DFT results

| Formula | Symmetry | Case | Theory | Remark | Result |
|---|---|---|---|---|---|
| Hf(NEtMe)4 adsorbed on β-Si3N4(0001) with 6.0 OH and 6.0 NH per nm² | - | intact molecule, surface coverage 0.67 nm^-2 | RPBE-D3//r²SCAN+rVV10 | not checked against measurements; the surface is metastable, as it has a lower form; at best metastable, as a reacted form is lower in r2SCAN+rVV10 | electronic adsorption energy ΔE_ads, exothermic negative -0.97 eV |
| amorphous In-Ga-Zn oxide (In:Ga:Zn = 2:1:1) | - | In atom (neighbours O at 2.13, 2.16, 2.22, 2.24, 2.25, 2.28 and 2.45 Å; nearest metal Ga at 3.00 Å; 3.58 Å from the defect) at an O vacancy holding one H (charge 0; as H on metal; the missing O was bonded to 3 In and 1 Ga; nearest metals In at 1.8 Å, In at 2.4 Å, Ga at 2.5 Å, In at 3.5 Å and In at 3.6 Å) | HSE06 on r²SCAN geometries | a learned potential made the glass; this form is never the stable one in HSE06 | N_s↑ − N_s↓ in the atom's PAW sphere 0.003 electrons; l = 1 projected spin population in the atom's PAW augmentation sphere 0.002 electrons; on-site d spin population (PAW sphere) 0.001 electrons |
| silanol-terminated SiO2 (α-cristobalite, (101) face) with 4.9 single ≡Si–OH sites per nm² | - | C atom (in a molecule with no bond to the surface; bonded to H, C and N; one of 2 alike) of intact adsorbed imidazole, areal coverage of 0.61 per square nanometer | r²SCAN+rVV10 | - | C-H bond distance 1.08 Å; internuclear distance of the carbon-carbon bond 1.37 Å; C-N bond distance 1.38 Å; Δz above the uppermost heavy atom of the adsorbate-free surface 1.7 Å |
| GaAs | F-43m | tensile axis [100], superimposed isotropic tension held at 2 GPa, remaining stresses relaxed, with the hydrostatically expanded crystal as the stress and strain reference | r²SCAN | - | volume strain ε_V in tension at ε = 15% 8.8 %; volume strain ε_V in tension at ε = 17.5% 10.7 %; volume strain ε_V in tension at ε = 20% 12.7 %; volume strain ε_V in tension at ε = 22.5% 14.7 %; volume strain ε_V in tension at ε = 25% 16.6 %; volume strain ε_V in tension at ε = 27.5% 18.3 % |
| gas-phase reaction HfI4 + SiH(NH2)3 → HfHI3 + SiI(NH2)3 | - | second reactant: a molecular model of a hydride on nitride; surface modeled: silicon nitride | transition-state theory with Eckart tunneling on PW6B95-D3(BJ)//ωB97X-D3(BJ) | not checked against measurements; in ωB97M-V at 300 °C it's limited by the products' separation, so only an upper bound; another of the model's groups binds in the highest saddle, which may lie too low; overstated, as the saddle lies below the reactants | base-10 logarithm of the limiting high-pressure rate constant k_∞ in cm³ molecule⁻¹ s⁻¹ at 100 °C -22.4; base-10 logarithm of the limiting high-pressure rate constant k_∞ in cm³ molecule⁻¹ s⁻¹ at 200 °C -19.3; base-10 logarithm of the limiting high-pressure rate constant k_∞ in cm³ molecule⁻¹ s⁻¹ at 300 °C -17.3; base-10 logarithm of the limiting high-pressure rate constant k_∞ in cm³ molecule⁻¹ s⁻¹ at 400 °C -16.0 |
| 180° domain boundary on (21-30) in wurtzite ZnO | - | IDB* model, kink interval 2½ cells, step mechanism: kink motion, biaxial strain (in the plane perpendicular to the polarization axis): +5% | PBEsol | not checked against measurements | γ_DW 120.7 mJ/m²; domain-wall motion barrier per unit wall area 35.0 mJ/m²; polarization change from one side of the DW to the other 127.5 μC cm⁻² |
| TS(Sn(CH3)4 + SiH4 → Sn(SiH3)(CH3)3 + CH4, gas-phase silylation) | - | reaction path with spin multiplicity 1 | ωB97X-D3(BJ) | - | distance between the Sn and C atoms of the bond being broken 2.40 Å; Mayer bond order (MBO) of the Sn–C bond being broken 0.50; distance between the H and Si atoms of the bond being broken 2.08 Å; Mayer bond order (MBO) of the H–Si bond being broken 0.40; r(Sn–Si) for the bond being formed 3.15 Å; Mayer bond index for the forming Sn-Si bond 0.28 |
| O vacancy with added H near the amorphous HfO2/amorphous SiO2 interface | - | 1.2 Å from interface 1 on the amorphous HfO2 side | HSE06 | one site in one model; the passivant doesn't stay bonded at the defect; this method missed its lab check | a_iso (177Hf, atom with the most spin, q = +2) 257.1 MHz |